First-principles data

At the vdW-DF2 level, AlMe2(OiPr) adsorbed on bare TiN(100) (coverage 0.86 per nm², intact) (remark: the same calculation in r2SCAN+rVV10 missed its lab check; counts from the monomer, though the vapour can be largely dimers) shows an E<sub>ads</sub> (negative for stable adsorption) of -2.06 eV.
At the ωB97M-V//r2SCAN+rVV10 level, SiF<sub>4</sub> adsorbed on H-terminated Si(111), with one H on each top Si atom (coverage 0.87 per nm², intact) (remark: not checked against measurements) shows an E<sub>ads</sub> (negative for stable adsorption) of -0.18 eV.